{"compound": "LiBC3", "space_group": "Cm, #8", "method": "r²SCAN", "volume per atom [Å3/atom]": 8.6}
{"compound": "BiMnSe2Br", "space_group": "C2/m", "method": "r2SCAN+rVV10", "magnetic moment [μ_B/atom]": 0.00}